compound & symmetry & system & functional & remark & result \\
\hline
MgGa2S2Se2 & P1 & - & HSE06 & - & calculated smallest direct gap 3.258 eV; shear modulus (Hill average) 21.92 GPa; Young's modulus (Hill average) 55.36 GPa; Poisson's ratio (Hill average) 0.262; longitudinal speed of sound in a polycrystal 4.236 km/s; transverse speed of sound in a polycrystal 2.404 km/s \\
Sc$_5$Rh$_4$Pd & P4/mmm & - & PBEsol & - & density of states within about 0.2 eV of the Fermi level 0.453 states/eV per atom \\
K2PdF6 & Fm-3m & - & HSE06 & - & bulk modulus 19 GPa \\
Pb$_5$SnZnSe$_7$ & R3m & at 3 GPa & vdW-DF-C09 & - & volume 25.9 Å³ per atom \\
Hf$_2$FeSi & I$\bar{4}$m2 & - & HSE06 & doubtful: the cells may be in different spin or electronic states, so their differences needn't come from the stated change & energy relative to the Cmcm structure 240.0 meV/atom \\
Cs$_2$TlCl$_5$ & I4mm & - & LDA & - & elastic constant C13 17.86 GPa; elastic constant C33 24.97 GPa; elastic constant C44 5.23 GPa; Poisson's ratio (Hill average) 0.373; longitudinal speed of sound in a polycrystal 2.503 km/s; transverse speed of sound in a polycrystal 1.126 km/s \\
Ag$_8$Si & I4/mmm & - & GFN1-xTB (tight binding) & - & elastic constant C44 27.93 GPa; Poisson's ratio (Hill average) 0.422; longitudinal speed of sound in a polycrystal 3.986 km/s; transverse speed of sound in a polycrystal 1.462 km/s; elastic Debye temperature 187.4 K \\
CrGaSe$_3$ & P2$_1$/m & collinear AFM, moments changing sign from one (010) plane to the next & CAM-B3LYP & - & calculated band gap 4.32 eV \\
Pd$_2$Zn$_3$ & P$\bar{3}$m1 & - & r²SCAN & - & volume 15.9 Å³ per atom \\
Ga2SiO & I-42d & - & LDA & doubtful: it includes the strain energy of another functional's geometry & formation energy -0.63 eV per atom \\
NbMnGaC & P$\bar{6}$m2 & - & r²SCAN & doubtful: it includes the strain energy of another functional's geometry & formation energy -0.30 eV per atom \\
CsSbH & C2/m & - & TASK & - & hole mass (harmonic mean over directions) 0.712 m_e \\